HSE03 predicts that AlTa2W5 in Pm has a density of electronic states g(E) within roughly 0.2 eV on either side of the Fermi level of 0.483 states/eV per atom.